Formula; Space group; System; Method; Result
orthorhombic FFeO₂Sr; No. 46; -; r2SCAN+U; "calculated density 5.17 g/cc; energy relative to competing phases 58 meV per atom"
RbLuBr4; I41/a; -; GGA-PBE; cell volume per atom 41.6 Å3/atom
hexagonal barium ruthenium trioxide; No. 194; spin-restricted; r²SCAN; calculated band gap 0.00 eV
orthorhombic Ba₁₃Ni₂Zn₄; No. 71; -; r²SCAN; calculated band gap 0.00 eV